Simulation summary

Formula	Symmetry	Functional	Result
monoclinic Ga₂Ni₄Pr₃	C2/m	r²SCAN	theoretical density 7.69 g/cm^3; signed distance to the hull of all other phases (positive above) -4 meV atom⁻¹; total DOS at the Fermi energy 0.71 per eV per atom
cubic RhLaSi	P2₁3	phonons alone in r2SCAN, at 300 K	electron mean free path λ at 300 K (r2SCAN, with any SOC correction) 5.6 nm; phonon contribution to the electrical resistivity at 300 K 73.33 uOhm cm
hexagonal NbThSi₃(202̄1) surface	P6₃/mmc	r²SCAN	work function 3.76 eV
Mo3N2	R-3m	r²SCAN	modulus of elasticity in shear 154 GPa; Young's modulus E 401 GPa